Calculated properties

[DFT-PBEsol] HfCuGe2 (space group P4/nmm, #129), (100) facet, d_slab = 7.5 Å: surface energy γ = 1.88 J/m^2
[MS0] Sr3Zn3Ga (space group P-1, #2), (110) facet, d_slab = 8.4 Å (remark: doubtful: it includes the strain energy of another functional's geometry): surface energy γ = 0.69 J/m^2
[WC] YSc4 (space group I4/m, #87), (110) facet, d_slab = 5.2 Å (remark: doubtful: it includes the strain energy of another functional's geometry): surface energy γ = 1.34 J/m^2
[PBEsol+D3(BJ)] alpha-cristobalite SiO2 (space group P41212), (001) surface, 12.3 Å film (remark: doubtful: it includes the strain energy of another functional's geometry): surface energy γ = 2.15 J/m^2 [experiment: SiO2 (phase not stated): mean surface energy = 0.287 J/m²]